Computed values

compound, space group, system, functional, remark, result
β-ZrF4(100), -, "reaction Zr(NMe3)* + 4 F* → Zr vacancy + ZrF4(NMe3)(g) at a top Zr atom (originally bonded to 6 F), 1.54 nm² cell", rev-vdW-DF2//r²SCAN+rVV10, not checked against measurements, desorption energy of the etch product 3.03 eV
RhSi, Pnma, "interstitial Mn (Mn(i)) diffusion, b is the shortest and c the longest lattice vector", PBEsol on r²SCAN geometries, -, magnetic moment of Mn (in the lowest state) 1.37 μB